{"formula": "Zr2InC", "sg": "Cm", "xc": "r2SCAN", "electronic density of states near the Fermi level (within about 0.4 eV) [states/eV per atom]": 0.348, "maximum zone-centre phonon frequency ω_max of the modelled cell [cm-1]": 581.1}
{"formula": "AlB₂N₂P", "sg": "P3m1, trigonal", "xc": "HISS", "electronic density of states near the Fermi level (within about 0.4 eV) [states/eV per atom]": 0.047}
{"formula": "NbGeSe", "sg": "P4/nmm", "xc": "r2SCAN+D3(BJ)", "remark": "doubtful: the cells may differ in a second way, such as a distortion that only some of them made, so their differences needn't come from the stated change", "electronic density of states near the Fermi level (within about 0.4 eV) [states/eV per atom]": 0.446, "maximum zone-centre phonon frequency ω_max of the modelled cell [cm-1]": 302.8}
{"formula": "Sn₂Ni₂CaO₇", "sg": "I4/mmm, tetragonal", "xc": "optPBE-vdW", "remark": "not the ground state", "electronic density of states near the Fermi level (within about 0.4 eV) [states/eV per atom]": 0.113, "spin polarization around the Fermi energy [%]": -15.46, "largest local magnetic moment (spin contribution) [Bohr magnetons]": 1.523}
{"formula": "Zr₈Si₃Ge", "sg": "P422, tetragonal", "xc": "LDA", "electronic density of states near the Fermi level (within about 0.4 eV) [states/eV per atom]": 0.603}
{"formula": "Al₂ZnZr", "sg": "Cmmm, orthorhombic", "xc": "rev-vdW-DF2", "electronic density of states near the Fermi level (within about 0.4 eV) [states/eV per atom]": 0.269}
{"formula": "CaMo2O5", "sg": "P21/m", "case": "+1.5% biaxial strain in the (100) plane", "xc": "PBEsol", "remark": "doubtful: it relaxed to a cell whose proportions differ from the given one's by over 8%", "electronic density of states near the Fermi level (within about 0.4 eV) [states/eV per atom]": 0.442, "strain energy [meV per atom]": 4.301, "average in-plane normal stress (+ tensile, − compressive) [GPa]": 3.298}
{"formula": "Ag₂MgSr₂Ba", "sg": "I4mm, tetragonal", "xc": "PBEsol", "electronic density of states near the Fermi level (within about 0.4 eV) [states/eV per atom]": 0.788, "VRH shear modulus G [GPa]": 13.02, "VRH Young's modulus [GPa]": 33.50, "maximum zone-centre phonon frequency ω_max of the modelled cell [cm-1]": 160.4, "enthalpy of mixing ΔH_mix from the P4/mmm end members Ba₃MgAg₂ and Sr₃MgAg₂ [meV per atom]": 2.510, "VRH Poisson's ratio": 0.287}
{"formula": "AgCo₂Hf", "sg": "P4/mmm, tetragonal", "xc": "MS-B86bl", "electronic density of states near the Fermi level (within about 0.4 eV) [states/eV per atom]": 0.402, "spin polarization around the Fermi energy [%]": -70.88, "largest local magnetic moment (spin contribution) [Bohr magnetons]": 0.719}
{"formula": "Nb₃Ta₂HfC₆", "sg": "P4/mmm, tetragonal", "xc": "HISS", "electronic density of states near the Fermi level (within about 0.4 eV) [states/eV per atom]": 0.260}
{"formula": "Ti₅WC₄Si₂", "sg": "P3m1, trigonal", "xc": "HSE06", "electronic density of states near the Fermi level (within about 0.4 eV) [states/eV per atom]": 0.239}
{"formula": "Pt₄SiGe", "sg": "Imma, orthorhombic", "xc": "vdW-DF3-opt2", "electronic density of states near the Fermi level (within about 0.4 eV) [states/eV per atom]": 0.251}
{"formula": "AgPt₂Pd₂La", "sg": "Imm2, orthorhombic", "xc": "r2SCAN+SOC", "electronic density of states near the Fermi level (within about 0.4 eV) [states/eV per atom]": 0.622}
{"formula": "GaFe₃Si₂", "sg": "P6/mmm, hexagonal", "case": "+1.6% (0001) biaxial strain, out-of-plane dimension fixed", "xc": "r2SCAN", "electronic density of states near the Fermi level (within about 0.4 eV) [states/eV per atom]": 0.365, "maximum zone-centre phonon frequency ω_max of the modelled cell [cm-1]": 438.1, "largest local magnetic moment (spin contribution) [Bohr magnetons]": 2.117, "strain energy [meV per atom]": 7.624, "average in-plane normal stress (+ tensile, − compressive) [GPa]": 5.550}
{"formula": "Ga4Al3N5As2", "sg": "Cm", "xc": "PBEsol", "electronic density of states near the Fermi level (within about 0.4 eV) [states/eV per atom]": 0.102}
{"formula": "Ti₂W₂S₇Se", "sg": "P3m1, trigonal", "case": "biaxially strained by -1.5% in the (0001) plane", "xc": "r2SCAN+SOC", "electronic density of states near the Fermi level (within about 0.4 eV) [states/eV per atom]": 0.240}
{"formula": "1T-TiSe₂", "xc": "r2SCAN", "electronic density of states near the Fermi level (within about 0.4 eV) [states/eV per atom]": 0.307}
{"formula": "WCr₃Sb₈", "sg": "P422, tetragonal", "case": "-3.6% (110) biaxial strain, out-of-plane dimension fixed", "xc": "HSE06", "electronic density of states near the Fermi level (within about 0.4 eV) [states/eV per atom]": 0.391, "spin polarization around the Fermi energy [%]": 21.54, "largest local magnetic moment (spin contribution) [Bohr magnetons]": 3.950}
{"formula": "SrCaPt2Ga", "sg": "C2", "xc": "PBEsol", "electronic density of states near the Fermi level (within about 0.4 eV) [states/eV per atom]": 0.430, "maximum zone-centre phonon frequency ω_max of the modelled cell [cm-1]": 222.4, "enthalpy of mixing ΔH_mix from the Immm end members Ca₂Pt₂Ga and Sr₂Pt₂Ga [meV per atom]": 8.357}
{"formula": "Pb₂CuAs₃", "sg": "Cc, monoclinic", "case": "biaxially strained by +3% in the (010) plane", "xc": "PBEsol", "electronic density of states near the Fermi level (within about 0.4 eV) [states/eV per atom]": 0.298, "average in-plane normal stress (+ tensile, − compressive) [GPa]": 2.381}
{"formula": "Pt₁₀SiGe", "sg": "P-1, triclinic", "xc": "PBEsol", "remark": "doubtful: it relaxed to a cell whose proportions differ from the given one's by over 8%", "electronic density of states near the Fermi level (within about 0.4 eV) [states/eV per atom]": 0.801, "VRH shear modulus G [GPa]": 41.22, "VRH Young's modulus [GPa]": 117.0, "maximum zone-centre phonon frequency ω_max of the modelled cell [cm-1]": 376.9, "enthalpy of mixing ΔH_mix from the C2/m end members Pt₅Ge and Pt₅Si [meV per atom]": 1.244, "VRH Poisson's ratio": 0.418}
{"formula": "Lu₆SeS₁₂", "sg": "R-3, rhombohedral", "xc": "HSE06", "remark": "doubtful", "electronic density of states near the Fermi level (within about 0.4 eV) [states/eV per atom]": 0.056}
{"formula": "PtRu₂Nb", "sg": "C2/m, monoclinic", "xc": "vdW-DF3-opt1", "electronic density of states near the Fermi level (within about 0.4 eV) [states/eV per atom]": 0.736}
{"formula": "PtPdEu₂Ge₆", "sg": "Amm2, orthorhombic", "xc": "AM05+U+SOC", "electronic density of states near the Fermi level (within about 0.4 eV) [states/eV per atom]": 0.329, "largest local magnetic moment (spin contribution) [Bohr magnetons]": 6.706, "largest single-atom μ_orb (magnitude) [Bohr magnetons]": 0.038}